Calculated properties

orthorhombic Ba2P2O7 [Amm2, no. 38]; DFT (r2SCAN); enthalpy of formation -3.0 eV per atom
CoMn2O6 [C2/m]; r2SCAN+U+rVV10; hull distance 122 meV atom⁻¹; ρ 4.75 g/cm³